{"formula": "Ca2Rh3CuSb4", "sg": "P-4m2", "case": "neutral Sb vacancy (site 1 of 3), 30-atom cell, from the pure elements", "xc": "DFT (r2SCAN)", "E_form [eV]": 1.7}